{"compound": "MgCdSeTe", "space_group": "R3m", "system": "Hg_Cd, 1 out of 16", "method": "HSE06", "calculated largest gap near E_F [eV]": 1.756, "calculated electronic gap between occupied and empty levels [eV]": 1.756}